DFT results

transition-state theory on r2SCAN+rVV10 predicts that tricarbonyl(2,3-dimethylbutadiene)ruthenium adsorbed on F-terminated amorphous HfO2 (6.7 F nm⁻²) (1.19 nm² supercell) (remark: not checked against measurements; one patch of a glass that a learned potential made; the slab has a lower form) has an activation energy for molecular desorption from the Arrhenius equation at 250 °C of 1.11 eV, a log₁₀ of the Arrhenius prefactor for desorption of the intact molecule, in s⁻¹, at 250 °C of 18.9, a log10 k_des (k_des in s⁻¹) for desorption of the intact molecule at 150 °C of 5.7, a log10 k_des (k_des in s⁻¹) for desorption of the intact molecule at 250 °C of 8.3, a log10 k_des (k_des in s⁻¹) for desorption of the intact molecule at 350 °C of 9.9 and a log10 k_des (k_des in s⁻¹) for desorption of the intact molecule at 450 °C of 11.1.